Simulation summary

## SnSSe/SnSe₂ van der Waals bilayer sliding from AbC AbC to AbC BcA stacking, upper SnSSe layer with S facing SnSe₂, Se facing vacuum and Sn in between, sites lettered from the bottom, anions in capitals, strained to a common lattice
DFT (LDA) results
remark: not checked against measurements
in-plane lattice parameter a: 3.732 Å
change in the electrostatic potential offset (upper vacuum plateau minus lower): 114.0 mV
switchable 2D polarization (half the absolute change in out-of-plane dipole moment per unit area): 0.505 pC/m
E_b for sliding from AbC AbC stacking: 49.78 meV per unit cell
area-normalized sliding barrier from AbC AbC stacking: 4.126 meV/Å^2
sliding barrier relative to AbC BcA stacking: 4.90 meV per unit cell